DFT results

At the PBEsol level, the antipolar o-phase of ZrO$_{2}$ with space group P 2_1/b 2_1/c 2_1/a (Pbca) (epitaxially strained to the (111) plane of the polar phase at -3% biaxial strain, in its own lowest-energy orientation) (remark: not checked against measurements) shows a computed E$_{g}$ of 3.83 eV.
At the HSE06 on r²SCAN+rVV10 geometries level, the polar o-phase of Hf$_{0.5}$Zr$_{0.5}$O$_{2}$ (Pca2₁) (uniform cation-plane-crossing switching path through Pbcm (oxygen crosses), (001) film, ε$_{biax}$ = +2%, one quasirandom Hf$_{16}$Zr$_{16}$O$_{64}$ cell) shows a computed E$_{g}$ (at the transition state) of 5.31 eV.
According to PBEsol, rutile TiO$_{2}$ with 2 Ti replaced by Ga and 2 by Sb in a supercell of 8 formula units (lowest arrangement found, stress-free, space group Cmmm) (remark: not checked against measurements) has a computed E$_{g}$ of 1.56 eV.
According to HSE06, Dy-doped monoclinic Hf$_{0.5}$Zr$_{0.5}$O$_{2}$ (P21/c) with Dy on 6.25% of cation sites and charge-compensating vacancies on 1.56% of O sites (σ = 0, single SQS configuration, Hf$_{15}$Zr$_{15}$Dy$_{2}$O$_{63}$) (remark: not checked against measurements; 4f levels left out) has a computed E$_{g}$ (counting any defect levels) of 5.35 eV.
At the HSE06 on r²SCAN+rVV10 geometries level, Ce-doped polar orthorhombic HfO$_{2}$ (Pca2₁) with Ce on 25% of cation sites (zero stress, single Hf$_{24}$Ce$_{8}$O$_{64}$ SQS, lowest-energy unconstrained switching path found, 32 f.u. reversed) shows a computed E$_{g}$ (at the transition state) of 3.80 eV.
At the HSE06 level, wurtzite GaN with Gd on 8.33% of the cation sites (stress-free, one quasi-random Ga44Gd4N48 cell) (remark: this method missed its lab check; 4f levels left out) shows a computed E$_{g}$ (counting any defect levels) of 3.13 eV.
At the PBEsol level, Cr-doped monoclinic ZrO$_{2}$ (P21/c) with Cr on 18.8% of cation sites and charge-compensating vacancies on 4.69% of O sites (σ = 0, single SQS configuration, Zr$_{26}$Cr$_{6}$O$_{61}$) (remark: not checked against measurements) shows a computed E$_{g}$ (counting any defect levels) of 0.32 eV.
At the HSE06 on r²SCAN+rVV10 geometries level, polar Pca2₁ ZrO$_{2}$ with cation-site fractions of 3.12% Lu and 3.12% Nb (fully relaxed at zero stress, one Zr$_{30}$LuNbO$_{64}$ special quasirandom structure, uniform switching path that exchanges the polar and spacer layers) (remark: the band's highest image may be no saddle; another path to the same state is lower) shows a computed E$_{g}$ (at the transition state) of 5.23 eV.
According to HSE06 on r²SCAN+rVV10 geometries, Ce-doped polar orthorhombic Hf$_{0.5}$Zr$_{0.5}$O$_{2}$ (Pca2₁) with Ce on 6.25% of cation sites ((111) epitaxial film, +1% biaxial strain, alloy modeled by one Hf$_{15}$Zr$_{15}$Ce$_{2}$O$_{64}$ SQS) (remark: not checked against measurements) has a computed E$_{g}$ (counting any defect levels) of 3.94 eV.
According to HSE06 on r²SCAN+rVV10 geometries, wurtzite-type Al$_{0.67}$Sc$_{0.33}$N with gallium substituted on 16.7% of the cation sites ((0001) epitaxial film, 0% biaxial strain, alloy modeled by one Al$_{24}$Sc$_{16}$Ga$_{8}$N$_{48}$ SQS) (remark: this method missed its lab check) has a computed E$_{g}$ (counting any defect levels) of 4.58 eV.
According to HSE06 on r²SCAN+rVV10 geometries, Mg-doped monoclinic ZrO$_{2}$ (P21/c) with Mg on 3.12% of cation sites and charge-compensating vacancies on 1.56% of O sites (Zr$_{31}$MgO$_{63}$ SQS supercell, one configuration, matched to the polar phase's (111) plane at +3% biaxial strain, own lowest-energy orientation) (remark: not checked against measurements) has a computed E$_{g}$ (counting any defect levels) of 5.20 eV.
At the HSE06 on r²SCAN+rVV10 geometries level, wurtzite AlN with Ca on 16.7% of the cation sites and Hf on 16.7% of the cation sites (stress-free, one quasi-random Al32Ca8Hf8N48 cell, uniform polarization reversal through the layered hexagonal structure) shows a computed E$_{g}$ (at the transition state) of 2.02 eV.